Computed values

Crystal	Symmetry	Case	Theory	Remark	Result
SiBr₂CH₃(ads) → CH₃(ads) + SiBr₂(ads) on TiSi(210) (Si termination, cell axes b < c < a)	-	-	harmonic transition-state theory on RPBE//rev-vdW-DF2	-	log10 k_fwd (s⁻¹) at 200 °C -1.3; log10 k_fwd (s⁻¹) at 300 °C 1.1; log10 k_fwd (s⁻¹) at 400 °C 2.9; log10 of the backward rate constant in site⁻¹ s⁻¹ at 300 °C and unit coverages 8.9
hexagonal La₂O₃(0001) hydroxylated to 10.0 OH groups/nm²	-	O atom (in ClMoO2; bonded to Mo) of the adsorbed product of the step O-H* + MoO2Cl2 → O-MoO2Cl* + HCl, areal coverage of 0.83 per square nanometer	PBEsol ΔSCF on r2SCAN+rVV10 geometries	its lab check passed, but had no case like this; one of several forms of this termination; the surface is metastable, as it has a lower form; the substrate's O line converged slowly; the product may have lower forms; a little less sure, as it converged slowly	O 1s BE shift from the substrate signal 2.25 eV
Os adatom on Os(0001)	-	-	r2SCAN+rVV10	-	adatom–Os bond length (shortest) at the most stable site 2.38 Å; height h at the preferred adsorption site, above the top atom of the clean surface 1.73 Å; q_Bader at the most stable adsorption site -0.15 e; abs(ms) of the adatom from Hirshfeld partitioning, lowest-energy adsorption site 0.00 μ_B; energy in the hcp hollow less that in the fcc hollow -0.398 eV
a-InGaZnO (In:Ga:Zn = 2:2:1)	-	O atom (bonded to 2 In and 2 Ga at 1.91 to 2.26 Å), defect-free, melt-quenched sample 3	HSE06 on r2SCAN geometries	such values missed their lab check; a learned potential made the glass	NQCC C_Q for ¹⁷O -2.47 MHz
porous organosilica glass (SiCOH) with Me/Si = 2/3 (simulation cell: Si₂₇C₁₈O₄₅H₅₄)	-	one CO2 molecule, bottleneck of one cell, d(center–nearest atom) = 2.5 Å in the unperturbed host, guest–host d_min = 2.64 Å for O···H	r2SCAN+rVV10	the glass is a bond-switching model; one of the path's saddles is unconfirmed, so the barrier may be too low	hop length d over the migration barrier 2.8 Å; maximum displacement of any glass atom between the initial and final states of the hop 0.4 Å; single-jump Ea from the less stable side (coarser settings) 0.03 eV; diffusion barrier of that individual hop from its more stable site, with coarser settings 0.15 eV
gaseous PbMe	-	name: methyllead	ωB97X-D3(BJ)	-	Hirshfeld partial charge on lead 0.21 e; methyl ligand charge (Hirshfeld) -0.21 e; Hirshfeld spin on Pb 0.94; Hirshfeld spin on the Me ligand 0.06
SiO₂ (amorphous, Si-CH₃ coverage 4.1 nm⁻²)	-	C atom (in C5H2F6O2; bonded to H and 2 C) of reacted hexafluoroacetylacetone (enol) (turned into C6H5F6O2 (with CH3 from the slab, on Si)), areal coverage of 0.69 per square nanometer	PBEsol ΔSCF on r2SCAN+rVV10 geometries	not checked against measurements; one small patch, and a learned potential made the glass; other products may be lower	C 1s CLS (ref. C bonded to H and 2 C in Hhfac gas) -1.93 eV
reaction Nb(N(CH3)2)2* + H* → Nb(N(CH3)2)* + HN(CH3)2* on Si-terminated NbSi2(10-12)	-	-	harmonic transition-state theory on r2SCAN+rVV10//rev-vdW-DF2	the same calculation in rev-vdW-DF2 missed its lab check on barriers	200 °C forward rate constant per site at unit coverages, log10(k/s⁻¹) 0.2; 300 °C forward rate constant per site at unit coverages, log10(k/s⁻¹) 2.8; 400 °C forward rate constant per site at unit coverages, log10(k/s⁻¹) 4.7; log10 of the backward rate constant in site⁻¹ s⁻¹ at 300 °C and unit coverages 5.8
a single Ir adatom at an A step (with a square microfacet), with Zn in every second site of its edge, of Ir(111)	-	-	transition-state theory on r2SCAN+rVV10	this method missed its lab check on barriers; the adatom is metastable, as it's lower once it enters or rearranges the surface; the added element's arrangement is assumed	hopping rate per path along the step edge, at its foot, at 25 °C 6.6e-12 s⁻¹; hopping rate per path along the step edge, at its foot, at 100 °C 4e-07 s⁻¹; hopping rate per path along the step edge, at its foot, at 250 °C 0.12 s⁻¹; hopping rate per path along the step edge, at its foot, at 400 °C 120 s⁻¹
reaction ZnCl₂(PH₃)(g) → ZnCl(PH₃)(g) + Cl(g)	-	-	ωB97M-V//ωB97X-D3(BJ)	not checked against measurements	bond dissociation energy at 0 K 4.55 eV
low-density non-crystalline InGaZnO₄ (mass density 5.53 g/cm³)	-	O atom (bonded to 2 In and 2 Zn at 2.05 to 2.15 Å), defect-free, melt-quenched sample 5	LAK on r2SCAN geometries	such values missed their lab check; a learned potential made the glass	NQCC C_Q for ¹⁷O 1.72 MHz
SiHCl₃ on clean Ge(100)-p(2×2) with buckled dimers	-	molecular adsorption, coverage 0.78 nm⁻²	r2SCAN+rVV10	this method missed its lab check; at best metastable, as a reacted form is lower in r2SCAN+rVV10	binding energy to the surface (negative if bound) -0.48 eV
self-trapped holes (a peroxide at charge +2) in amorphous In-Ga-Zn oxide (In:Ga:Zn = 2:1:1)	-	on atoms within a few Å of an O site at the top of the valence band, originally bonded to Zn at 1.92 Å, In at 2.06 Å, In at 2.13 Å, Fermi level at the conduction band minimum, against the perfect film	DD-PBE0	a learned potential made the glass; not checked against measurements, and a related check on crystals missed; a single hole may be bound too weakly; one site in one model	E^f (q = +1) 2.08 eV
HF₂⁻-induced splitting of Hf(OH)₃-OHf(OH)₃ (HfO₂ model cluster) at its Hf–O bond under aqueous conditions	-	1 further explicit water, etchant at 1 mol/L, a path on which the metal first binds the new group	r2SCAN-D4/SMD//B3LYP-D4	this method missed its lab check; the change with temperature is unreliable; the metal has fewer neighbors than in many solids, so may react far more easily than its film; the metal may hold too few waters; with so few waters the separated reactants lie too high, so the etchant seems too reactive; ωB97M-V's barriers on metals are below measured ones; forms with a further bridge, which can be much lower, were left out	log₁₀(k_TST/s⁻¹) per bond (80 °C, [etchant] = 1 M) 4.4
NH₂ on clean Si(100)-p(2×2) with buckled dimers	-	molecular adsorption, coverage 0.85 nm⁻²	r2SCAN+rVV10	-	total Bader charge summed over the adsorbate atoms, net of nuclear charge -0.78 e; ΔE_vac on adsorption -0.39 eV; adsorbate spin magnetic moment from Hirshfeld partitioning (absolute value) 0.00 μ_B
amorphous HfO₂ surface with an OH density of 6.7 nm⁻²	-	reaction O-H* + Hf(MeCp)2Me(OMe) → O-Hf(MeCp)2(OMe)* + CH4 (Hf(MeCp)2Me(OMe) = methoxo(methyl)bis(methylcyclopentadienyl)hafnium) at a full inhibitor layer of bis(dimethylamino)dimethylsilane (bound by SiMe2(NMe2)2 + H* → SiC4H12N* + C2H7N; 1.7 per nm²), less one molecule per cell,, 1.19 nm² slab cell, gas phase at 10 Pa	transition-state theory on ωB97M-V//r2SCAN+rVV10	not checked against measurements; a spectator ligand has slipped on or left its metal; one patch of a glass that a learned potential made; with estimated vibrations	log₁₀ of the net reaction rate per surface site (s⁻¹) at 150 °C, side reactions ignored -11.7; log₁₀ of the net reaction rate per surface site (s⁻¹) at 250 °C, side reactions ignored -8.4; log₁₀ of the net reaction rate per surface site (s⁻¹) at 350 °C, side reactions ignored -7.8
gaseous WH3Cp	-	-	PW6B95-D3(BJ)//ωB97X-D3(BJ)	a ground state's spin is unsure; strong spin-orbit coupling is left out	singlet–triplet gap (ES − ET) -13.3 kJ/mol
polar orthorhombic Hf₀.₅Zr₀.₅O₂ (space group 29) with cation-site Gd at 12.5% and compensating O vacancies on 3.12% of the O sublattice	-	(001) layer strained biaxially by +2%, random alloy modelled by a single Hf₁₄Zr₁₄Gd₄O₆₂ SQS, no domain walls, long axis as 1 and polarization direction as 3, fluorite taken as the nonpolar reference	PBEsol	not checked against measurements	stiffness coefficient C44 68 GPa; stiffness coefficient C55 49 GPa; stiffness coefficient C66 82 GPa
free-standing (110) slab of tetragonal (P42/nmc) ZrO₂ with 6 cation layers	-	indices referred to a 3.6 × 3.6 × 5.2 Å cell, 1 O adsorbed as peroxide per 26 Å² surface cell on each side	r2SCAN+rVV10	not checked against measurements; it may have no barrier to the lower form; only metastable; the k-mesh can miss a band edge	two-surface average ionization energy (IE) 7.26 eV; electron affinity χ (two-surface average) 3.51 eV; theoretical E_gap (counting any surface states) 3.75 eV
SiCl adlayer on the Ni(111) surface	-	0.85 nm² surface supercell	rev-vdW-DF2	-	work function at a coverage of 5.9 per nm² 5.09 eV; layer-averaged Bader charge of the adsorbates at a surface density of 5.9 nm⁻² 0.49 e; work function at a coverage of 7.1 per nm² 5.12 eV; layer-averaged Bader charge of the adsorbates at a surface density of 7.1 nm⁻² 0.53 e; work function at a coverage of 8.3 per nm² 5.03 eV; layer-averaged Bader charge of the adsorbates at a surface density of 8.3 nm⁻² 0.53 e
4H-carborundum	-	(O_C + B_C) complex, global-minimum configuration found for each charge state	HSE06	not checked against measurements	(+1/0) charge transition level above the VBM at -1.5% hydrostatic volume change 2.475 eV; (+1/0) charge transition level above the VBM at +1.5% hydrostatic volume change 2.364 eV; defect level E(+1/0) − Ev, (001) biaxial strain of +2% 2.035 eV; ε(+1/0) − E_VBM for the lowest-energy orientation under [100] uniaxial stress at -1% strain 2.339 eV; ε(+1/0) − E_VBM for the lowest-energy orientation under [100] uniaxial stress at +1% strain 2.278 eV
gas-phase dissociative electron attachment e⁻ + Pd(acac) → Pd + acac⁻	-	acac: acetylacetonato	PBE0-D3(BJ)//ωB97X-D3(BJ)	not checked against measurements	minimum energy thermochemically required for the reaction at 0 K -0.06 eV
an isolated pair of neutral Mn and Ni atoms	-	lowest electronic state found, head-on collision, by centre-of-mass energy	scalar-relativistic LDA	not checked against measurements	closest-approach distance at 1000 eV 0.518 Å; closest-approach distance at 3000 eV 0.3642 Å
alpha-arsenic(III) telluride	C2/m, monoclinic	point defect P_As, 4i Wyckoff site, 3 Te neighbours, mean distance 2.67 Å, chemical potentials set to the elemental phases	HSE06	not checked against measurements	defect formation energy with EF halfway between the VBM and CBM 0.40 eV; most stable charge state with the Fermi level at midgap 0.00 e; defect formation energy of the 0 charge state for EF at the valence band edge 0.40 eV
hexagonal elemental ruthenium (Ru)	P6₃/mmc, hexagonal	migration of the Br interstitial, highest saddle point for 3D diffusion, Br coordinated by 5 Ru, host Ru displaced from lattice sites	r2SCAN	rough, from a coarse k-mesh	relaxation volume 27.5 Å^3
cyclo[CH(SiCl3)CHCHCHCH] adsorbed on Ni/Si-terminated NiSi(010) (axes b < a < c)	-	-	rev-vdW-DF2	-	nearest surface Si distance from adsorbate C 1.92 Å; nearest surface Ni distance from adsorbate C 2.18 Å; longest Cl–Si bond in the adsorbed species 2.06 Å; silicon–carbon bond length in the adsorbate 1.87 Å; maximum C-C bond length within the adsorbate 1.56 Å
SiBr* + H* → HBr* + Si* on tetragonal MoSi₂ (112), Si-terminated surface	-	-	rev-vdW-DF2	-	breaking Si-Br bond distance at the TS 3.24 Å; d(Br–H) at the transition state for the incipient bond 1.72 Å; imaginary frequency of the transition state (magnitude, rigid slab) 202 cm^-1; net Bader charge of the adsorbate at the transition state -0.32 e; ΔE_ZPE‡ for the forward reaction -0.11 eV
β-ZrF4(-111)	-	reaction Zr(OCH3)* + 3 F* → Zr vacancy + ZrF3(OCH3)(g) at a top Zr atom (originally bonded to 6 F), 1.80 nm² cell	RPBE//r2SCAN+rVV10	not checked against measurements	energy required for desorption of the etch product 0.74 eV
H-precovered AlN(0001), reaction site excepted	-	reaction H2(g) + C2H5* → H* + C2H6(g) (exchange with a surface group; the molecule's H atom bonds to the surface group's C atom, and the rest of the molecule stays on the surface) at a surface Al atom, H on 3 of every 4 surface atoms, including a neighbouring Al, 1.00 nm² slab cell	ωB97M-V//r2SCAN+rVV10	not checked against measurements; the saddle covers only part of the step	activation energy from the adsorbed state 1.30 eV; saddle-point energy relative to the separated reactants 0.90 eV; Ea,rev (from an intermediate) 1.46 eV
one additional H atom incorporated in an amorphous Ta₅₀N₃₂O₁₈ matrix	-	not ZPE-corrected, mean across cells	RPBE on rescaled r2SCAN geometries	not checked against measurements; for H in metallic glasses such barriers are mostly above the measured ones; a learned potential made the glass	per-atom permeation barrier relative to gaseous H₂ 0.75 eV; activation energy for diffusion 1.10 eV
zinc-blende Ge₀.₅Si₀.₅	-	point defect N_Ge	r2SCAN with HSE06 band edges	this method missed its lab check	max. stable charge state q 0.00 e; lowest value of q among the stable charge states -1 e
F on O's site in a stack of amorphous Ta2O5 between TiN(001) electrodes with 5.2 more O per nm²	-	10.6 Å from the electrode's outer plane at interface 1, in the amorphous Ta2O5, at a site bonded to 2 Ta, 8.6×10¹³ per cm²	HSE06	one site in one model	charge state adopted at the electrode's Fermi energy 1 e; defect-to-electrode electron transfer (Bader charge analysis) 0.28; minimum bond length at the F atom (F–Ta bond) 2.14 Å; Bader charge of the F atom -0.78 e